We ran SevenNet-l3i5 (machine-learned potential) on Al2PtNb [No. 123] (uniaxially strained by -1.5% along [001]) and found that its energy difference ΔE with respect to the unstrained lattice is 0.517 meV atom⁻¹ and its σ (uniaxial, tension positive) is -0.667 GPa.
We ran r2SCAN-L on AlGa2InAs4 [No. 38] (uniaxially strained by -2% along [100]) and found that its energy difference ΔE with respect to the unstrained lattice is 2.932 meV atom⁻¹ and its σ (uniaxial, tension positive) is -2.144 GPa.